* P1 Pt1 Y1(0001) in P-6m2, outermost layer half a plane of Y, subsurface PtP: DFT-r2SCAN outward shift δz of outer Y atoms with respect to mid-slab -0.42 Å